Calculated properties

Crystal, Symmetry, Case, Functional, Remark, Result
pristine Ni(111), -, "ordered monolayer of the phosphonic acid C11H23O3P (R-PO(OH)2 → RPO3H* + ½ H2, R = undec-10-enyl)", rev-vdW-DF2, this kind of calculation missed its lab check, "packing density with the lowest energy per molecule (out of 3.21, 3.85 and 4.81) 4.81 molecules/nm²"
"V_O defect in amorphous In-Ga-Zn oxide, In/Ga/Zn = 4/1/1", -, "simulation cell of 174 atoms, sample ID 4", r2SCAN + transition-state theory, a learned potential made the glass; not checked against measurements; corrected for the glass's own relaxation, "log10 of the diffusivity's Arrhenius prefactor in cm²/s (charge +2, 100 to 400 °C) -0.8"
4H-SiC, P63mc, "B on C's site next to Ge on Si's site, in its lowest form at each charge", DFT-HSE06, not checked against measurements, "lowest principal value of the elastic dipole (positive if it expands the crystal) (charge -1, Fermi level at the valence band top) 10.0 eV; middle principal value of the elastic dipole (positive if it expands the crystal) (charge -1, Fermi level at the valence band top) 10.6 eV; highest principal value of the elastic dipole (positive if it expands the crystal) (charge -1, Fermi level at the valence band top) 14.5 eV"
pristine Ti(0001), -, "O atom (in CH3O; bonded to C, and to 3 Ti of the surface) of reacted MeOH (split into CH3O (on Ti) and H (on Ti)), surface coverage 0.84 nm⁻²", PBEsol ΔSCF on r2SCAN+rVV10 geometries, not checked against measurements; other products may be lower, "core-level O 1s binding-energy shift (relative to O bonded to H and C in gaseous MeOH, after adding the adsorbate-free surface's work function) -2.14 eV"